## F-43m InAs containing 5.6×10²⁰ cm⁻³ of Ge_In defects (3.12% of In sites), non-SOC calculation, ordered array of charge-neutral dopants, undoped r2SCAN+rVV10 cell parameters
TASK on r2SCAN geometries results
remark: not checked against measurements
Fermi level position above the conduction band edge of the undoped host in the rigid-band approximation (RBA) at the same electron count: 1.256 eV
g(EF) of the undoped host in the rigid-band model at equal electron concentration: 3.1e+21 per eV per cm³